DFT results

Zn2SrBa [P4/mmm] by r2SCAN => density of electronic states g(E) within roughly 0.4 eV on either side of the Fermi level 0.749 states/eV per atom
MoHfSb [I4/mmm], Re at the Mo position, Re doping level: 25% by r2SCAN => density of electronic states g(E) within roughly 0.4 eV on either side of the Fermi level 0.426 states/eV per atom
Co4NbSc [F-43m], neutral Nb antisite on the Sc site, supercell of 24 atoms by HSE06 (remark: doubtful: the cells may be in different spin or electronic states, so their differences needn't come from the stated change) => density of electronic states g(E) within roughly 0.4 eV on either side of the Fermi level 0.498 states/eV per atom
Sn2Si5C [Pm], As substituting for C, 1 in 4 by HSEsol => density of electronic states g(E) within roughly 0.4 eV on either side of the Fermi level 0.146 states/eV per atom